Calculated properties

crystal; symmetry; case; functional; remark; electron effective mass m* [m_e]
Be2Br3I; Cm; -; rMGGAC; -; 0.85
C5H13N3O3; P-1; (001)-plane biaxial strain: -2%; HSE06+D3(BJ); doubtful; 6.84
Sb2SeS2; -; 2D form; PBEsol; -; 0.19
CSe2; P42/mnm; +0.75% shear strain between [110] and [001]; HSEsol; -; 1.20